{"formula": "InN (10-10) surface, otherwise clean", "case": "reaction CH3* + H* → CH4(g) (recombinative desorption) at two bonded surface atoms (In-CH3 and N-H), 1.61 nm² supercell", "xc": "r2SCAN+rVV10", "zero-point correction to the activation barrier [eV]": -0.15, "difference in zero-point energy between the separated products and the reactant state (products minus reactant) [eV]": -0.06}
{"formula": "bare Ge(100) slab with p(2×2) dimer buckling", "case": "C atom (bonded to H and 2 C; one of 4 alike) of intact adsorbed benzotriazole, at a coverage of 0.78/nm²", "xc": "PBEsol ΔSCF on r2SCAN+rVV10 geometries", "remark": "not checked against measurements; less sure, as electrons probably drifted into a level that the hole pulls down", "core-level C 1s binding-energy shift (relative to C bonded to H and 2 C in gaseous benzotriazole, a mean over 4 such atoms) [eV]": -0.28}
{"formula": "MgF2(110)", "case": "ligand transfer F* + GaCl3 → Cl* + GaFCl2, which hands Cl to a top Mg atom (originally bonded to 5 F), 1.58 nm² cell", "xc": "r2SCAN+rVV10", "remark": "the ligand ends on another atom", "Cl-Mg distance after reaction between the atoms meant to be bonded [angstrom]": 3.80}
{"formula": "the reaction cyclo[CCHCHCHCCHCHCH]* → CHCHCCHCHCHCCH* on Rh(100)", "xc": "rev-vdW-DF2", "C–C separation in the transition state of the bond undergoing scission [angstrom]": 1.92, "TS imaginary mode frequency with a frozen slab (absolute value) [cm-1]": 565, "net adsorbate charge at the transition state from Bader analysis [e]": -0.64, "ZPE difference between transition state and initial state [eV]": -0.08}
{"formula": "GaAlSb2", "sg": "P-4m2", "case": "interstitial Mn, an ordered alloy, with the pure elements as reservoirs", "xc": "r2SCAN+rVV10 with HSE06 band edges", "remark": "a lower state may be missing; not checked against measurements", "midgap formation energy [eV]": 1.47, "favored charge state for the Fermi level at the gap center [e]": 1}
{"formula": "hydroxylated monoclinic HfO2(001) surface (7.6 bridging OH/nm²)", "case": "C atom (bonded to H and 2 C) of intact adsorbed hexafluoroacetylacetone (enol), at a coverage of 0.95/nm²", "xc": "r2SCAN ΔSCF on r2SCAN+rVV10 geometries", "remark": "its lab check passed, but had no case like this; at best metastable, as a reacted form is lower", "C 1s binding energy (referenced to the vacuum level of the adsorbate-free surface, calibrated to one measured line) [eV]": 289.51}
{"formula": "SiHCl3 adsorbed on Ru/Si-terminated CsCl-type RuSi(110) precovered with 12.3 F per nm²", "case": "0.97 nm² cell", "xc": "rev-vdW-DF2", "remark": "this method missed its lab check on clean surfaces; the surface itself rearranges; the layer rearranges into a lower form than its reference; may include a further rebuilding of the surface", "energy of adsorption (negative = exothermic) [eV]": -0.43}
{"formula": "gaseous Zr(OMe)4(PH3)", "case": "name: tetramethoxo(phosphine)zirconium", "xc": "ωB97M-V//ωB97X-D3(BJ)", "remark": "not checked against measurements; the ion is at best metastable", "adiabatic electron affinity (EA_a) [eV]": -0.45, "vertical electron detachment energy of the anion [eV]": 0.69}